Computed values

* CuRu$_{3}$ (P4/mmm): DFT-PBEsol formation enthalpy 0.2 eV/atom